DFT results

| Crystal | Space group | Method | Shear modulus G [GPa] | Young modulus [GPa] |
|---|---|---|---|---|
| Pd3CaO4 | #223 | r2SCAN | 61 | 164 |
| Ga3In4N7 | #144 | r2SCAN | 74 | 193 |
| Dy2HfRu3 | P4/mmm | PBEsol | 66 | 173 |
| Ga4GeSiTe2 | #121 | r2SCAN+rVV10 | 35 | 88 |
| GaHgAsBr2 | #70 | r2SCAN+rVV10 | 12 | 31 |
| Ni2CoFe | #59 | r2SCAN | 93 | 244 |
| Ti2HfB6 | #166 | r2SCAN+rVV10 | 260 | 585 |
| copper molybdate (CuMoO4) | #8 | r2SCAN | 21 | 57 |